{"compound": "Si4O5N2 (amorphous)", "system": "reaction Si-N + H2 → Si-H + H-N of one molecule with one Si-N bond, one bond picked for low TS energy, r = 1.8 Å, attacked Si coordination: 3 N + 1 O, leaving N coordination: 3 Si (88°, 129° to the bond)", "method": "r2SCAN+rVV10", "remark": "a learned potential made the glass", "zero-point correction to the energy of the molecule beside the bond before it reacts (relative to the free gas and the empty glass) [eV]": 0.05, "zero-point correction to the transition-state energy (relative to the free gas and the empty glass) [eV]": 0.15, "zero-point correction to the reaction energy (from the free gas and the empty glass) [eV]": 0.30}
{"compound": "GeSe2 (amorphous)", "system": "reaction Se-Se + CH3OH → Se-OCH3 + H-Se of one molecule with one Se-Se bond, at one 2.31 Å bond picked for a low product, with the attacked Se bonded to 1 Se and 1 Ge, and the leaving Se to 1 Se and 1 Ge at an angle of 108° to the bond", "method": "r2SCAN+rVV10", "remark": "a learned potential made the glass", "zero-point correction to the energy of the molecule beside the bond before it reacts (relative to the free gas and the empty glass) [eV]": 0.03, "zero-point correction to the reaction energy (from the free gas and the empty glass) [eV]": -0.07}